Simulation summary

MoCrO4F (101) (#129), top layer a half layer of Cr2O4, then Mo / r²SCAN+U / γ_surf 0.8 J/m²
ZrCuSiAs-type ZnLaAsO (100), top layer ZnLaAsO, then ZnLaAsO / DFT-r2SCAN / γ_surf 0.9 J/m²
niobium(III) oxide (Nb2O3) (#148), (01-12) slab, top layer NbO (out of NbO2), then O (out of NbO2) and NbO / DFT-r2SCAN / γ_surf 1.3 J/m²
gallium tantalate (GaTaO4) (#12), (100) slab, top layer O, then Ga, O and O / DFT-r2SCAN / γ_surf 0.8 J/m²
copper tungstate (CuWO4) (#2), (100) slab, top layer O, then O, CuW, O, O and O / DFT-r2SCAN / γ_surf 0.4 J/m²
InBiSr2Se5 (100) (#36), top layer InBiSr2Se5, then InBiSr2Se5 / r²SCAN+rVV10 / γ_surf 0.8 J/m²
ordered LaAs0.25P0.75 (201) (#65), top layer La4AsP3, then La4AsP3 / r²SCAN+rVV10 / γ_surf 0.8 J/m²
platinum cobaltate delafossite (10-11), top layer a half layer of Co, then O / r²SCAN+U / γ_surf 2.3 J/m²
Ga10ZnLa2 (101) (#139), top layer Ga, then Ga, Ga, Ga and La / DFT-r2SCAN / γ_surf 0.8 J/m²
Cu2La (10-11) (#191), top layer Cu, then La / DFT-r2SCAN / γ_surf 1.0 J/m²
C2H6KN4O4P (010) (#43), top layer H (out of NH), then NH (out of NH2), CO, O, H (out of NH2), NH, KP, N (out of NH) and NH2 / r²SCAN+rVV10 / γ_surf 0.4 J/m²
ordered In0.875Al0.125P (100) (#216), top layer a half layer of In, then 4 P / r²SCAN+rVV10 / γ_surf 1.1 J/m²
Ni3CoSi4 (012) (#11), top layer 4 Si, then CoNi3 / DFT-r2SCAN / γ_surf 1.8 J/m²
BiSr3O6 (11-3) (#14), top layer O, then 2 O / DFT-r2SCAN / γ_surf 0.4 J/m²
C14H16CuN6S2 (110) (#36), top layer H, then H (out of H2S), C, 2 H, N, HS (out of H2S) and 2 C / r²SCAN+rVV10 / γ_surf 0.1 J/m²
La2TiVN5 (Cmc21), (100) surface, ending in La2TiVN5 over La2TiVN5 / DFT-r2SCAN / γ_surf 1.6 J/m²